Q: What does r2SCAN give for Sc4MgPd3 (P4/mmm)?
A: The PDOS(E_F) of scandium 3d orbitals per eV per atom of Sc is 0.78 and the PDOS(E_F) of palladium 4d orbitals per eV per atom of Pd is 0.17.

Task: estimate the r2SCAN result for CaLa2Ag9 (R-3m).
Answer: PDOS(E_F) of calcium 3d orbitals per eV per atom of Ca 0.40, PDOS(E_F) of lanthanum 5d orbitals per eV per atom of La 1.62, PDOS(E_F) of lanthanum 4f orbitals per eV per atom of La 0.22 and PDOS(E_F) of silver 4d orbitals per eV per atom of Ag 0.057

Task: estimate the r2SCAN result for ZrNbAlC (P6_3mc).
Answer: PDOS(E_F) of zirconium 4d orbitals per eV per atom of Zr 0.51, PDOS(E_F) of niobium 4d orbitals per eV per atom of Nb 0.51, PDOS(E_F) of aluminum 3p orbitals per eV per atom of Al 0.14 and PDOS(E_F) of carbon 2p orbitals per eV per atom of C 0.043

Task: estimate the r2SCAN result for Cu6AlSn (Pmm2).
Answer: PDOS(E_F) of copper 3d orbitals per eV per atom of Cu 0.097, PDOS(E_F) of aluminum 3p orbitals per eV per atom of Al 0.43, PDOS(E_F) of tin 5s orbitals per eV per atom of Sn 0.082 and PDOS(E_F) of tin 5p orbitals per eV per atom of Sn 0.42

Task: estimate the r2SCAN result for SrBiOsO6 (P-31c).
Answer: PDOS(E_F) of strontium 4d orbitals per eV per atom of Sr 0.079, PDOS(E_F) of bismuth 6s orbitals per eV per atom of Bi 0.007, PDOS(E_F) of bismuth 6p orbitals per eV per atom of Bi 0.12, PDOS(E_F) of osmium 5d orbitals per eV per atom of Os 1.84 and PDOS(E_F) of oxygen 2p orbitals per eV per atom of O 0.28

Q: What does r2SCAN give for MgCrAu6 (P4/mmm)?
A: The PDOS(E_F) of chromium 3d orbitals per eV per atom of Cr is 0.42 and the PDOS(E_F) of gold 5d orbitals per eV per atom of Au is 0.094.

Q: What does r2SCAN give for Ca3Au4Zn2In2 (P-3m1)?
A: The PDOS(E_F) of calcium 3d orbitals per eV per atom of Ca is 0.42, the PDOS(E_F) of gold 5d orbitals per eV per atom of Au is 0.051, the PDOS(E_F) of zinc 3d orbitals per eV per atom of Zn is 0.004, the PDOS(E_F) of indium 5s orbitals per eV per atom of In is 0.057 and the PDOS(E_F) of indium 5p orbitals per eV per atom of In is 0.48.

Task: estimate the r2SCAN result for Cu12Zn3Ge (P4/mmm).
Answer: PDOS(E_F) of copper 3d orbitals per eV per atom of Cu 0.091, PDOS(E_F) of zinc 3d orbitals per eV per atom of Zn 0.006, PDOS(E_F) of germanium 4s orbitals per eV per atom of Ge 0.071 and PDOS(E_F) of germanium 4p orbitals per eV per atom of Ge 0.46

Q: What does r2SCAN give for Sr2Mg3 (Cmce)?
A: The PDOS(E_F) of strontium 4d orbitals per eV per atom of Sr is 0.99.

Task: estimate the r2SCAN result for YPd4As2 (Cmmm).
Answer: PDOS(E_F) of yttrium 4d orbitals per eV per atom of Y 0.53, PDOS(E_F) of palladium 4d orbitals per eV per atom of Pd 0.25, PDOS(E_F) of arsenic 4s orbitals per eV per atom of As 0.057 and PDOS(E_F) of arsenic 4p orbitals per eV per atom of As 0.27

Q: What does r2SCAN give for LaRhIrSb2 (P4/nmm)?
A: The PDOS(E_F) of lanthanum 5d orbitals per eV per atom of La is 0.72, the PDOS(E_F) of lanthanum 4f orbitals per eV per atom of La is 0.12, the PDOS(E_F) of rhodium 4d orbitals per eV per atom of Rh is 0.82, the PDOS(E_F) of iridium 5d orbitals per eV per atom of Ir is 0.36, the PDOS(E_F) of antimony 5s orbitals per eV per atom of Sb is 0.044 and the PDOS(E_F) of antimony 5p orbitals per eV per atom of Sb is 0.32.

Task: estimate the r2SCAN result for ScIrSn2 (Cmcm).
Answer: PDOS(E_F) of scandium 3d orbitals per eV per atom of Sc 0.81, PDOS(E_F) of iridium 5d orbitals per eV per atom of Ir 0.30, PDOS(E_F) of tin 5s orbitals per eV per atom of Sn 0.036 and PDOS(E_F) of tin 5p orbitals per eV per atom of Sn 0.14

Task: estimate the r2SCAN result for Ta4V9 (R-3m).
Answer: PDOS(E_F) of tantalum 5d orbitals per eV per atom of Ta 0.59 and PDOS(E_F) of vanadium 3d orbitals per eV per atom of V 0.89

Q: What does r2SCAN give for VAgGa (P2_1/m)?
A: The PDOS(E_F) of vanadium 3d orbitals per eV per atom of V is 0.50, the PDOS(E_F) of silver 4d orbitals per eV per atom of Ag is 0.043, the PDOS(E_F) of gallium 4s orbitals per eV per atom of Ga is 0.040 and the PDOS(E_F) of gallium 4p orbitals per eV per atom of Ga is 0.23.

Task: estimate the r2SCAN result for La4Cu5As8 (Amm2).
Answer: PDOS(E_F) of lanthanum 5d orbitals per eV per atom of La 0.098, PDOS(E_F) of lanthanum 4f orbitals per eV per atom of La 0.043, PDOS(E_F) of copper 3d orbitals per eV per atom of Cu 0.073, PDOS(E_F) of arsenic 4s orbitals per eV per atom of As 0.013 and PDOS(E_F) of arsenic 4p orbitals per eV per atom of As 0.17

Q: What does r2SCAN give for Sc4PdIn12 (Im-3m)?
A: The PDOS(E_F) of scandium 3d orbitals per eV per atom of Sc is 0.62, the PDOS(E_F) of palladium 4d orbitals per eV per atom of Pd is 0.10, the PDOS(E_F) of indium 5s orbitals per eV per atom of In is 0.061 and the PDOS(E_F) of indium 5p orbitals per eV per atom of In is 0.14.

Task: estimate the r2SCAN+rVV10 result for ReOBr4 (I4/m).
Answer: PDOS(E_F) of rhenium 5d orbitals per eV per atom of Re 0.78, PDOS(E_F) of oxygen 2p orbitals per eV per atom of O 0.033 and PDOS(E_F) of bromine 4p orbitals per eV per atom of Br 0.32

Task: estimate the r2SCAN result for Ag3(PO4)2 (P-1).
Answer: PDOS(E_F) of silver 4d orbitals per eV per atom of Ag 0.19, PDOS(E_F) of phosphorus 3p orbitals per eV per atom of P 0.005 and PDOS(E_F) of oxygen 2p orbitals per eV per atom of O 0.071

Task: estimate the r2SCAN result for Nb4MoRu3 (Pmmm).
Answer: PDOS(E_F) of niobium 4d orbitals per eV per atom of Nb 0.98, PDOS(E_F) of molybdenum 4d orbitals per eV per atom of Mo 0.26 and PDOS(E_F) of ruthenium 4d orbitals per eV per atom of Ru 0.81

Q: What does r2SCAN give for Zr2NiIr (Pmn21)?
A: The PDOS(E_F) of zirconium 4d orbitals per eV per atom of Zr is 1.05, the PDOS(E_F) of nickel 3d orbitals per eV per atom of Ni is 0.42 and the PDOS(E_F) of iridium 5d orbitals per eV per atom of Ir is 0.24.

Q: What does r2SCAN give for CsCl-type ScZn?
A: The PDOS(E_F) of scandium 3d orbitals per eV per atom of Sc is 1.18 and the PDOS(E_F) of zinc 3d orbitals per eV per atom of Zn is 0.020.

Task: estimate the r2SCAN result for SrLa3Ir8 (R3m).
Answer: PDOS(E_F) of strontium 4d orbitals per eV per atom of Sr 0.19, PDOS(E_F) of lanthanum 5d orbitals per eV per atom of La 0.30, PDOS(E_F) of lanthanum 4f orbitals per eV per atom of La 0.050 and PDOS(E_F) of iridium 5d orbitals per eV per atom of Ir 1.02

Q: What does r2SCAN give for Hf2Ni6Ga (P-3m1)?
A: The PDOS(E_F) of hafnium 5d orbitals per eV per atom of Hf is 0.48, the PDOS(E_F) of nickel 3d orbitals per eV per atom of Ni is 0.38, the PDOS(E_F) of gallium 4s orbitals per eV per atom of Ga is 0.045 and the PDOS(E_F) of gallium 4p orbitals per eV per atom of Ga is 0.23.

Task: estimate the r2SCAN result for YZr5In6 (Immm).
Answer: PDOS(E_F) of yttrium 4d orbitals per eV per atom of Y 0.71, PDOS(E_F) of zirconium 4d orbitals per eV per atom of Zr 0.97, PDOS(E_F) of indium 5s orbitals per eV per atom of In 0.029 and PDOS(E_F) of indium 5p orbitals per eV per atom of In 0.20